DFT results

We ran PBEsol ΔSCF on r²SCAN+rVV10 geometries on an S atom (bonded to H and C, and to Ti of the surface) of intact adsorbed BuSH on clean (100) surface of TiN (coverage 0.86 per nm²) (remark: its lab check passed, but had no case like this) and found that its core-level S 2p3/2 binding energy (from the Fermi level, calibrated to one measured line) is 164.31 eV.

When an S atom (in FS; bonded to F, and to Si of the surface) of reacted SF4 (split into FS (on Si) and 3 × F (on Si)) on clean Si(100)-p(2×2) surface with asymmetric dimers (coverage 0.85 per nm²) is calculated with PBEsol ΔSCF on r²SCAN+rVV10 geometries (remark: its lab check passed, but had no case like this; other products may be lower; less sure, as electrons probably drifted into a level that the hole pulls down), the core-level S 2p3/2 binding energy (from the vacuum level of the adsorbate-free surface, calibrated to one measured line) is 168.02 eV.

We ran RPBE ΔSCF on r²SCAN+rVV10 geometries on an S atom (bonded to 2 O) of gaseous sulfur dioxide (SO2) (isolated molecule) and found that its core-level S 2p3/2 binding energy (from the vacuum level, calibrated to one measured line) is 174.44 eV and its core-level S 2p3/2 binding-energy shift (relative to S bonded to 2 H in gaseous H2S) is 4.24 eV.

We ran r²SCAN ΔSCF on r²SCAN+rVV10 geometries on an S atom (in SH; bonded to H, and to Zr of the surface) of reacted H2S (split into SH (on Zr) and H (on O)) on clean monoclinic ZrO2(-111) surface (coverage 0.75 per nm²) (remark: its lab check passed, but had no case like this; other products may be lower) and found that its core-level S 2p3/2 binding energy (from the vacuum level of the adsorbate-free surface, calibrated to one measured line) is 166.61 eV.